Compound, Symmetry, Case, Method, Remark, Average carrier speed at the Fermi level [×10⁵ m/s]
BaNiO3-type barium zirconium selenide, -, r2SCAN structure, PBEsol, "without dispersion, so weakly bound layers or chains may lie too far apart; its Fermi surface is small, so slight doping could change this greatly; it has a gap, or nearly one, in some functional, so may be no metal", 2.23
Ba₃Al₂Ge₂, "Immm, no. 71", "r2SCAN structure, axes a < b < c", HSE06, -, 4.36
Sr₃Al₂Ge₂, "Immm, no. 71", "r2SCAN structure, axes a < b < c", r2SCAN, -, 4.90
Al₆Re, "Cmcm, no. 63", "r2SCAN structure, axes b < a < c", PBEsol, -, 5.67
ordered Mg₀.₆₂₅Hg₀.₃₇₅, "P6₃/mcm, no. 193", r2SCAN structure, PBEsol, -, 9.40
Li₂In, "Cmcm, no. 63", "r2SCAN structure, axes c < a < b", HSE06, -, 10.2
Rh₈Zn₅B₄, "Cmmm, no. 65", "r2SCAN structure, axes c < a < b", r2SCAN, -, 5.89
Lu₂Cu₂In, "P4/mbm, no. 127", r2SCAN structure, PBEsol, -, 4.70